Simulation summary

Compound, Symmetry, Functional, Hole mass (in the ab plane) [m_e], Hole mass (along c) [m_e]
Ac₂H₄Te, "R3̄m, no. 166", r²SCAN, 0.94, 1.5